Simulation summary

| crystal | space group | case | method | remark | result |
|---|---|---|---|---|---|
| TaNb4Cu4Si4 | I4/m | - | r2SCAN+D3(BJ)-ATM | - | mean density of states in a window of roughly ±0.4 eV centred on EF 0.300 states/eV per atom |
| MnCo2Ge | Fm-3m, no. 225 | As incorporated on the Co sublattice, 12.5% As substitution | r2SCAN+rVV10 | - | mean density of states in a window of roughly ±0.4 eV centred on EF 0.349 states/eV per atom; electron spin polarization in an energy window around EF 21.69 %; total spin moment ms of the cell 22.63 μ_B; largest atomic spin magnetic moment 3.492 μ_B |
| SrRuSi3 | I4mm, no. 107 | As incorporated on the Si sublattice (4-fold site), 1 of 27 replaced | r2SCAN | - | mean density of states in a window of roughly ±0.4 eV centred on EF 0.473 states/eV per atom |
| BaPd3Ga2 | P6/mmm, no. 191 | Si incorporated on the Ga sublattice, 1 of 12 replaced | OFR2 | - | mean density of states in a window of roughly ±0.4 eV centred on EF 0.379 states/eV per atom |
| ordered Y3GeSe1.5S0.5 | P-1, no. 2 | neutral missing Ge atom, supercell of 36 atoms | r2SCAN+SOC | - | mean density of states in a window of roughly ±0.4 eV centred on EF 0.338 states/eV per atom |
| ZrW4O12 | I4/mmm | Nb substituting for W, 1 in 8 | PBEsol | - | mean density of states in a window of roughly ±0.4 eV centred on EF 0.249 states/eV per atom |
| MgCu2SnTe4 | P-42m, no. 111 | I incorporated on the Te sublattice, 1 of 16 replaced | r2SCAN | doubtful: the average over energy may be far from the value at the Fermi level itself, and can even change the other way | mean density of states in a window of roughly ±0.4 eV centred on EF 0.154 states/eV per atom |
| ordered PtSe1.5Te0.5 | P2/m, no. 10 | - | HISS | - | mean density of states in a window of roughly ±0.4 eV centred on EF 0.158 states/eV per atom |
| VMn3Se6 | R3, no. 146 | Ti incorporated on the Mn sublattice (site 2 of 3), 1 of 9 replaced | optPBE-vdW | not the ground state | mean density of states in a window of roughly ±0.4 eV centred on EF 0.821 states/eV per atom; electron spin polarization in an energy window around EF -0.60 %; total spin moment ms of the cell 26.21 μ_B; largest atomic spin magnetic moment 3.003 μ_B |
| In3Bi3Se8 | R-3m, no. 166 | Te incorporated on the Bi sublattice, 1 of 6 replaced | optB88-vdW | - | mean density of states in a window of roughly ±0.4 eV centred on EF 0.260 states/eV per atom |
| rhombohedral BaBiO3 | - | Se incorporated on the Bi sublattice (site 2 of 2), 1 of 6 replaced | PBEsol | - | mean density of states in a window of roughly ±0.4 eV centred on EF 0.123 states/eV per atom |
| La2RhIn8 | P4/mmm | - | HSEsol | doubtful: the average over energy may be far from the value at the Fermi level itself, and can even change the other way | mean density of states in a window of roughly ±0.4 eV centred on EF 0.325 states/eV per atom |
| LiWF6 | Fm-3m, no. 225 | Ca incorporated on the Li sublattice, 1 of 4 replaced | BEEF-vdW | doubtful: the average over energy may be far from the value at the Fermi level itself, and can even change the other way | mean density of states in a window of roughly ±0.4 eV centred on EF 0.990 states/eV per atom |
| RhIn2 | P4/mmm, no. 123 | Pd incorporated on the Rh sublattice, 1 of 8 replaced | r2SCAN | - | mean density of states in a window of roughly ±0.4 eV centred on EF 0.461 states/eV per atom |
| SnPtSe4 | P-3m1, no. 164 | Sb incorporated on the Se sublattice (site 4 of 4), 1 of 24 replaced | r2SCAN+D3(BJ) | - | mean density of states in a window of roughly ±0.4 eV centred on EF 0.182 states/eV per atom |
| Mg4RhGa | I4/mcm, no. 140 | Cd incorporated on the Ga sublattice, 1 of 4 replaced | AM05 | - | mean density of states in a window of roughly ±0.4 eV centred on EF 0.393 states/eV per atom |
| ordered Ge0.4Si0.6C | P1, no. 1 | Bi incorporated on the Ge sublattice (next to 1 C), 1 of 8 replaced | vdW-DF3-opt2 | - | mean density of states in a window of roughly ±0.4 eV centred on EF 0.154 states/eV per atom |
| HfTaTe2Se2 | P2/m | - | r2SCAN+rVV10 | - | mean density of states in a window of roughly ±0.4 eV centred on EF 0.405 states/eV per atom |
| La2Pt3Al4Sn | P-4m2 | neutral Al vacancy (site 3 of 3), 30-atom cell | HSE06 | - | mean density of states in a window of roughly ±0.4 eV centred on EF 0.508 states/eV per atom |
| RuWO5 | Pmma | - | HSE06 | - | mean density of states in a window of roughly ±0.4 eV centred on EF 0.127 states/eV per atom |
| face-centered cubic Pt | - | substitutional Si impurity, 1 of 27 replaced | HSE06 | - | mean density of states in a window of roughly ±0.4 eV centred on EF 1.064 states/eV per atom |
| Ca3Nb3Ir6AlZn2 | F222 | - | LDA | - | mean density of states in a window of roughly ±0.4 eV centred on EF 0.615 states/eV per atom |
| ordered W0.5Mo1.5C | P2, no. 3 | neutral native Mo interstitial, supercell of 24 atoms | LDA | - | mean density of states in a window of roughly ±0.4 eV centred on EF 0.532 states/eV per atom |
| MnNiSe2S2 | Cm, no. 8 | - | vdW-DF-cx | - | mean density of states in a window of roughly ±0.4 eV centred on EF 0.500 states/eV per atom; electron spin polarization in an energy window around EF -17.41 %; largest atomic spin magnetic moment 2.538 μ_B |
| Ta3AlB8 | P6/mmm, no. 191 | neutral missing Al atom, supercell of 48 atoms | HSE06 | - | mean density of states in a window of roughly ±0.4 eV centred on EF 0.197 states/eV per atom |
| AuCu14Zn | Amm2, no. 38 | - | BEEF-vdW | - | mean density of states in a window of roughly ±0.4 eV centred on EF 0.286 states/eV per atom |
| ordered Hf0.25Zr0.25Ti0.5Si2 | Pmm2, no. 25 | Lu incorporated on the Zr sublattice, 1 of 4 replaced | r2SCAN | - | mean density of states in a window of roughly ±0.4 eV centred on EF 0.233 states/eV per atom |
| Mg3YCu3 | P6_3/m, no. 176 | - | r2SCAN | - | mean density of states in a window of roughly ±0.4 eV centred on EF 0.435 states/eV per atom |
| Zr3Nb2Ge3 | P63/mcm | - | rMS-RPBEl | - | mean density of states in a window of roughly ±0.4 eV centred on EF 0.572 states/eV per atom |
| Hf2TaS5Te | P3m1, no. 156 | Ti incorporated on the Hf sublattice (6-fold site), 1 of 8 replaced | r2SCAN+D3(BJ) | doubtful | mean density of states in a window of roughly ±0.4 eV centred on EF 0.362 states/eV per atom |
| CaAg2Cu9 | C2/m, no. 12 | neutral interstitial O, supercell of 36 atoms | HSE06 | - | mean density of states in a window of roughly ±0.4 eV centred on EF 0.237 states/eV per atom |
| CaSi3 | I4/mmm, no. 139 | Mg incorporated on the Ca sublattice (17-fold site), 1 of 16 replaced | AM05 | - | mean density of states in a window of roughly ±0.4 eV centred on EF 0.354 states/eV per atom |